Pd (Fm-3m), in tension along [110], other stresses relaxed / RPBE / true stress at 1% elongation: 0.95 GPa / true stress at 2.5% elongation: 1.97 GPa / true stress at 5% elongation: 2.75 GPa / true stress at 7.5% elongation: 3.20 GPa / true stress at 8.8% elongation: 3.41 GPa / true stress at 10% elongation: 3.50 GPa
perovskite (SrHfO3)_8 cell with 1 O missing and Al occupying 2 of the Hf positions, lowest arrangement found, stress-free, space group Amm2, pseudocubic axes a ≤ b ≤ c / DFT (LDA) (remark: not checked against measurements; includes local shifts around the defects) / mean Hf polar displacement along the a axis: 0.005 angstrom / average polar displacement of Hf along b: 0.005 angstrom / average c-axis polar displacement of hafnium atoms: 0.000 angstrom / polarization estimated from nominal ionic charges: 0.6 μC/cm2
(0001) surface of β-Si3N4 covered by 6.0 NH2 and 6.0 NH per nm², reaction N-H* + HfCp(NMe2)3 → N-Hf(C5H5)(NMe2)2* + HNMe2 (first ligand exchange), surface cell area 1.50 nm² / r²SCAN+rVV10 / ZPE contribution to the surface reaction barrier E_a, referenced to the adsorbed reactant: -0.10 eV / ZPE(TS) − ZPE(separated reactants): -0.06 eV / ΔZPE_ads before reaction: 0.04 eV / zero-point correction to ΔE_rxn, from the separated reactants to the separated products: 0.00 eV
monoclinic HfO2 (P21/c), Mg on Hf's site next to interstitial H, charge 0, spin 1/2, about C1 symmetry, nucleus: O with 1 Mg at 2.13 Å and 3 Hf at 2.14 to 2.22 Å, 2.6 Å from the atom with the most spin / PBEsol on HSE06 geometries (remark: this charge is never the stable one) / isotropic hyperfine interaction with the oxygen-17 nucleus: -3.04 MHz / axial component of the ¹⁷O hyperfine tensor, (A∥ − A_iso)/2: -6.18 MHz / ¹⁷O quadrupolar coupling constant C_Q: 0.78 MHz / N↑ − N↓ in the atom's Voronoi cell: 0.038 electrons
amorphous InGaZnO4 cooled from the melt at 270 K/ps, O atom (bonded to 2 In and 1 Ga; 3.63 Å from the defect) at an O vacancy holding one H (charge +1; as H on metal; the missing O was bonded to 2 In and 2 Ga; nearest metals Ga at 1.8 Å, In at 2.1 Å, Ga at 2.3 Å, In at 2.5 Å and In at 3.6 Å) / DFT (r2SCAN) (remark: such values missed their lab check; a learned potential made the glass) / electric quadrupole coupling constant C_Q of the O-17 nucleus: 5.07 MHz / quadrupolar asymmetry parameter η_Q: 0.29
elementary step MoO(OH)F2* + H* → MoOF2* + H2O* on Mo(110) / r²SCAN+rVV10//rev-vdW-DF2 (remark: the same calculation in rev-vdW-DF2 missed its lab check; the saddle is only one stage's, and another may be higher; DFT didn't follow the whole path) / activation energy E_a (reference: reactants adsorbed separately): 1.87 eV
Si–O bond cleavage in SiF3-OSiF3 (a cluster model of SiO2) by HF together with H3O⁺ in aqueous solution, reactants plus 3 explicit H2O, preformed etchant complex conc. 1 M, associative mechanism / LC-ωPBE-D3(BJ)/SMD//B3LYP-D4 (remark: this method missed its lab check; in ωB97M-V/SMD it lies below a neighboring minimum, so is no barrier from that side) / ΔG_TS1 referenced to the separate reactants (Si–F bond making and H transfer, T = 25 °C): 34.9 kJ/mol / TS4 Gibbs energy ΔG referenced to the separate reactants at 25 °C (Si–O bond rupture): 32.0 kJ/mol
diffusion of the As interstitial or interstitialcy along the Σ5 (210)[001] symmetric tilt grain boundary in diamond-cubic Si, q = 0 / DD-PBE0 (remark: not checked against measurements) / E_m along [1-20]: 1.60 eV
gas-phase oxidative addition Ru(PhEt) + SiH2Cl2 → Ru(SiH2Cl)(PhEt)Cl, PhEt: ethylbenzene / PW6B95-D3(BJ)//ωB97X-D3(BJ) (ωB97X-V for some structures) (remark: the same calculation in ωB97M-V missed its lab check on transition metals' reaction enthalpies) / ΔH_rxn at 298 K: -210.7 kJ/mol
intermediate of the gas-phase ligand exchange Hf(N(CH3)2)4 + BH3 → HfH(N(CH3)2)3 + BH2N(CH3)2, in the singlet state, with the new bonds and those yet to be cleaved / PW6B95-D3(BJ)//ωB97X-D3(BJ) (remark: not checked against measurements) / H(298 K) − ΣH(free reactants, 298 K): -219.6 kJ/mol
In2O3 in the amorphous state, In atom (bonded to 6 O; 3.98 Å from the defect) at an O vacancy (charge 0; the missing O was bonded to 3 In; nearest metals In at 1.9 Å, In at 2.4 Å, In at 3.1 Å, In at 3.7 Å and In at 3.8 Å) / DFT (r2SCAN) (remark: such values missed their lab check, which had only other elements; a learned potential made the glass; the structure isn't a minimum in HSE06; it may ionize in a larger cell; includes a lasting rearrangement of the glass) / ¹¹⁵In C_Q: -157 MHz / quadrupolar asymmetry parameter η_Q: 0.74
gaseous CoCl(NH2), name: amidochlorocobalt / ωB97M-V//ωB97X-D3(BJ) / E(anion//anion) − E(anion//neutral): -0.06 eV